Computed values

| crystal | symmetry | system | theory | remark | result |
|---|---|---|---|---|---|
| ScTaFe4 | F-43m | Nb substituting for Ta, 1 in 4 | PET-OMat-S (machine-learned potential) | - | ΔE$_{sub}$ 0.14 eV |
| Mn$_3$GeC | I4/mcm | - | MACE-MPA-0 (machine-learned potential) | - | ΔH$_f$ -0.17 eV/atom |
| Cd$_2$OS | I$\bar{4}$2d | - | HSE | - | ΔH$_f$ -0.85 eV/atom |
| AgBa$_2$SbO$_6$ | I4/m | (100) slab, 11.2 Å film | r2SCAN+D4 | - | surface energy per unit area 1.20 J m⁻² |
| AlCoFe$_4$ | - | thin (110)-oriented layer, about 8 Å thick, with Ga for the outermost Al | AM05 | - | density of electronic states g(E) within roughly 0.2 eV on either side of the Fermi level 0.897 states/eV per atom; spin polarization ratio near the Fermi energy -46.33 %; maximum local spin moment 2.745 μB |
| Zr2PdAl | P4/mmm | - | DFT-LDA | doubtful | Fermi-surface average of v$_F$ 3.247 10⁵ m/s |
| Pb3SnSe4 | P-1 | neutral Sn-on-Se antisite (next to 5 Pb and 1 Sn), 32-atom cell, from the pure elements | GGA-PBEsol | doubtful | formation energy E$_f$ 2.11 eV |
| Y3IrRhPtZn3 | P3 | Ag substituting for Rh, 1 in 6 | HSE | - | ΔE$_{sub}$ 1.35 eV |
| sodalite-type Al$_6$Ca$_4$O$_{13}$ | - | - | DD-RSH-CAM | - | calculated widest gap in the density of states around E$_F$ 7.976 eV; calculated HOMO-LUMO gap 7.976 eV |
| Zr3Fe | Cmcm | - | GGA-PBEsol | - | density of electronic states g(E) within roughly 0.4 eV on either side of the Fermi level 1.228 states/eV per atom |
| TaKCsBr$_4$I$_2$ | I$\bar{4}$m2 | - | GGA-PBEsol | - | V/N 35.0 Å3/atom |
| SnAs | I4mm | neutral vacancy on the As sublattice (VAs), 32-atom cell | r²SCAN | - | average outward breathing displacement of the defect's nearest neighbours -0.132 Å; maximum displacement of a host atom from its unrelaxed position 0.672 Å |